Calculated properties

Task: estimate the SevenNet-0+D3(BJ) (machine-learned potential) result for Sn3Se4S2 (P-1, #2).
Answer: minimum optical phonon frequency ω_min at the Γ point (imaginary modes negative) 46.90 1/cm

Q: What does DFT (LDA) give for BiSbSe2Te (R3m, #160)?
A: The minimum optical phonon frequency ω_min at the Γ point (imaginary modes negative) is 52.39 1/cm.

Task: estimate the DFT-PBE result for CuZnS2 (P3m1, #156).
Answer: minimum optical phonon frequency ω_min at the Γ point (imaginary modes negative) 50.77 1/cm

Q: What does MACE-MPA-0 (machine-learned potential) give for CeNi2GaAs (I4mm, #107)?
A: The minimum optical phonon frequency ω_min at the Γ point (imaginary modes negative) is 48.07 1/cm.

Q: What does DFT-PBEsol give for Ga2AlAs2Sb (Imm2, #44)?
A: The minimum optical phonon frequency ω_min at the Γ point (imaginary modes negative) is 58.59 1/cm.

Q: What does MACE-MPA-0 (machine-learned potential) give for Hf2Ta3C5 (I4/mmm)?
A: The minimum optical phonon frequency ω_min at the Γ point (imaginary modes negative) is 94.92 1/cm.

Q: What does DFT-PBE give for ZnGeN2 (R3m)?
A: The minimum optical phonon frequency ω_min at the Γ point (imaginary modes negative) is 121.0 1/cm.

Task: estimate the SevenNet-l3i5 (machine-learned potential) result for Ag2NiSn (Pmn2_1, #31).
Answer: minimum optical phonon frequency ω_min at the Γ point (imaginary modes negative) 60.01 1/cm

Task: estimate the PET-OMAD-S (machine-learned potential) result for Hf4AgIn (C2/m, #12).
Answer: minimum optical phonon frequency ω_min at the Γ point (imaginary modes negative) 35.45 1/cm

Q: What does SevenNet-l3i5 (machine-learned potential) give for LiCrPBr (P3m1, #156)?
A: The minimum optical phonon frequency ω_min at the Γ point (imaginary modes negative) is 107.1 1/cm.

Q: What does DFT-PBEsol give for Cu4Al3 (R-3m, #166)?
A: The minimum optical phonon frequency ω_min at the Γ point (imaginary modes negative) is 61.43 1/cm.

Task: estimate the PET-OMAD-S (machine-learned potential) result for IrSbS (Pmn2_1, #31).
Answer: minimum optical phonon frequency ω_min at the Γ point (imaginary modes negative) 93.55 1/cm